First-principles data

Q: What does r2SCAN+rVV10 with HSE06 band edges give for interstitial Li in AuPS4 in P-1 (remark: further charges may be stable)?
A: The unpaired electrons (charge +1) is 0.00 and the unpaired electrons (charge 0) is 1.

Task: estimate the r2SCAN with HSE06 band edges result for Li_Ca in Ca4SrO5 in C2/m, No. 12 (site 4i at 0.4 0 0.6).
Answer: unpaired electrons (charge +2) 1, unpaired electrons (charge +1) 0.00, unpaired electrons (charge 0) 1 and unpaired electrons (charge -1) 0.00